Simulation summary

We ran PBE on neutral C on the Si site (site 1 of 2) in WSiC2 (space group P3m1) (32-atom cell, μi = μi(pure element)) and found that its ΔEf is 3.22 eV.

We ran rev-vdW-DF2 on a freestanding sheet of 2H-WSSe (2-layer slab) (remark: doubtful) and found that its CBM depth below vacuum is 3.56 eV.

When a neutral Ge vacancy (next to 4 Si) in Ge3Si2C (space group Imm2) (periodic cell with 30 atoms) is calculated with PBEsol, the density of electronic states g(E) within roughly 0.4 eV on either side of the Fermi level is 0.098 states/eV per atom.

When a (110)-oriented surface of Mo (film thickness 17.9 Å) is calculated with spline MEAM (force field), the surface energy is 2.62 J/m^2. When Mo (Im-3m) is measured, the mean surface energy is 1.96 J/m² (solid-vapor, at the melting point).

When a neutral Y vacancy in YAl3O6 (space group R3) (periodic cell with 40 atoms) is calculated with revTPSS, the cell spin magnetic moment is 3 Bohr magnetons and the largest atomic spin magnetic moment is 0.447 Bohr magnetons.

When Ti4CN3 (space group R-3m) is calculated with LDA, the theoretical bandgap energy is 0.00 eV.

We ran PBEsol on Ga2AlPAs2 (space group P3m1) and found that its second-order elastic constant C13 is 36.93 GPa, its second-order elastic constant C33 is 151.3 GPa and its second-order elastic constant C44 is 38.99 GPa.

When Fe-site Zn in awaruite (Ni3Fe) (25% Zn substitution) is calculated with PW91, the density of electronic states g(E) within roughly 0.4 eV on either side of the Fermi level is 0.883 states/eV per atom, the spin polarization ratio near the Fermi energy is -48.74 %, the cell spin magnetic moment is 14.83 Bohr magnetons and the largest atomic spin magnetic moment is 2.788 Bohr magnetons.

When a neutral Mo vacancy (site 5 of 5) in WMo7N8 (space group Pmm2) (32-atom cell, μi = μi(pure element)) is calculated with r2SCAN+rVV10, the ΔEf is 0.06 eV.

When In4Ga4As6SbP (space group Pm) is calculated with PBEsol, the V/N is 25.8 Å3/atom.

When N-site S (site 4 of 4) in In3Al2GaN6 (space group Cm) (1/24 substitution) is calculated with r²SCAN (remark: doubtful: it includes the strain energy of another functional's geometry), the ΔE_sub is 1.53 eV.

When a (100)-oriented surface of Ge4S3Se5 (space group C2) (film thickness 5.1 Å) is calculated with LDA (remark: doubtful: it includes the strain energy of another functional's geometry), the surface energy is 0.41 J/m^2.

When a neutral Li interstitial in Sn4Ge5Si5 (space group P1) (28-atom cell) is calculated with PBEsol, the largest atomic shift in the host crystal is 0.082 Å.

We ran PBE+D3(BJ) on In3Al2GaS3Se3 (space group Cm) and found that its hole effective mass (harmonic mean over directions) is 0.332 mₑ and its mixing energy relative to InGaSSe and InAlSSe in the P3m1 structure is -2.821 meV atom⁻¹.

When a (100)-oriented surface of SnSi2Ge3 (space group I-4m2) (H-terminated 8.2 Å slab) is calculated with PBEsol, the ionisation energy is 4.38 eV.

When a (010)-oriented film of MgAl5 (approx. thickness: 7 Å, orientation: {110} (parent cubic basis)) is calculated with PBEsol, the a-axis length is 4.982 Å, the b-axis lattice constant is 14.08 Å, the average nearest-neighbor distance is 2.790 Å and the thickness between the outermost atoms is 6.157 Å.